Computed values

Al3As8B2Ga3 in R3m, No. 160, on the lattice of Ga3Al3B2P8 by PBEsol -> theoretical minimum vertical band gap 0.203 eV
Tl2Ga2AlN5 in R3m by PBEsol (remark: without LO-TO splitting) -> maximum zone-center phonon frequency (no LO-TO splitting) 728 cm⁻¹
AsBiLa3Sb in C2/c, No. 15, at 2 GPa by PET-MAD-S 1.6 (machine-learned potential) -> lowest Γ-point phonon frequency excluding acoustic modes (imaginary reported as negative) 63.46 cm⁻¹
Al2Ga2N3P in Cm, No. 8 by HSE06 -> formation energy from the elements -0.6 eV per atom
Br5ClInRbSn in P1, No. 1 by HISS (remark: doubtful: the cells may differ in a second way, such as a distortion that only some of them made, so their differences needn't come from the stated change) -> V/N 38 Å^3/atom
MgGeP2 in I-42d by vdW-DF -> V/N 24 Å^3/atom
TiNi5Sb in P4/mmm by HSE06 -> DOS near EF (about ±0.2 eV) 0.304 states/eV per atom
Rb2Li2MgZnSe4 in C222 by PBEsol -> V/N 25 Å^3/atom